Crystal; Case; Functional; d(H–C) at the TS (bond formed) [Å]; TS bond length of the As–H bond that is cleaved [Å]; TS bond length of the Ga–C bond that is cleaved [Å]; Lower bound on the imaginary frequency of the transition state [cm⁻¹]
GaAs (110) surface, otherwise clean; "reaction AsH3(g) + CH3* → AsH2* + CH4(g) (exchange with a surface group; the molecule's H atom bonds to the surface group's C atom, and the rest of the molecule stays on the surface) at a surface Ga atom, neighbouring As capped by H, 1.35 nm² simulation cell"; r2SCAN+rVV10; 1.44; 1.81; 2.16; 1148